{"formula": "Ca7Zn4Ga4", "sg": "Immm", "xc": "r2SCAN+rVV10", "ωp (maximum over directions) [eV]": 5.52, "largest minus smallest principal plasma frequency [eV]": 4.49}
{"formula": "ilmenite TiMgO3", "xc": "DFT (r2SCAN)", "electronic contribution to the dielectric constant from r2SCAN": 4.38}
{"formula": "BaAu2H", "sg": "Imm2", "xc": "DFT (r2SCAN)", "r2SCAN electron-phonon resistivity at 300 K in the lowest-resistivity direction [micro-ohm cm]": 15.99, "resistivity ratio of the least conductive to the most conductive direction at the r2SCAN level": 3.78, "phonon contribution to the resistivity at 77 K (Ziman formula, r2SCAN meta-GGA) [micro-ohm cm]": 4.87, "phonon-limited temperature coefficient of resistivity α (r2SCAN, 300 K) [% per K]": 0.359, "Drude momentum relaxation time at T = 300 K calculated with r²SCAN [fs]": 17.2, "ħω_p (r²SCAN) [eV]": 3.62}
{"formula": "monoclinic Zn4MgSrP4", "sg": "No. 11", "xc": "hybrid DFT (HSE06)", "theoretical smallest direct gap [eV]": 1.45}
{"formula": "cubic IrCaP", "sg": "No. 198", "xc": "DFT (r2SCAN)", "atomic volume [A^3/atom]": 19.7}
{"formula": "ZrTeI", "sg": "P-1", "xc": "r2SCAN+rVV10", "calculated density [g/cc]": 5.80, "cohesive energy of the solid [eV/atom]": 4.36, "total DOS at the Fermi energy [per eV per atom]": 0.23}
{"formula": "tetragonal NiW3Ti2", "sg": "No. 123", "xc": "DFT (PBEsol)", "ρ(300 K) for 8 nm × 8 nm wire [micro-ohm cm]": 29.3}
{"formula": "tetragonal BaB2S4", "sg": "No. 97", "xc": "r2SCAN+rVV10", "calculated density [g/cc]": 3.22, "decomposition energy (negative if stable) [meV atom⁻¹]": 33, "cohesive energy of the solid [eV/atom]": 5.01}
{"formula": "rhombohedral LuSI", "sg": "No. 166", "xc": "vdW-DF-cx", "calculated density [g/cc]": 6.31, "decomposition energy (negative if stable) [meV atom⁻¹]": 41, "experiment": "LuSI (hexagonal): density = 5.7 g/cm³ (X-ray density)"}
{"formula": "hexagonal Ga5PdSr3", "sg": "No. 189", "xc": "DFT (r2SCAN)", "mean absorption cross section per unit volume of a small sphere in water at wavelengths from 700 to 1350 nm [μm² per μm³]": 5.7, "mean absorption cross section per unit volume of a small sphere in water at wavelengths from 400 to 700 nm [μm² per μm³]": 26.4}
{"formula": "Ti2O3(C4O4)", "sg": "Cmmm", "xc": "r2SCAN+rVV10", "atomic volume [A^3/atom]": 12.4}
{"formula": "orthorhombic Zr2NaN3", "sg": "No. 71", "xc": "DFT (PBEsol)", "net magnetic moment μ [μB/atom]": 0.00}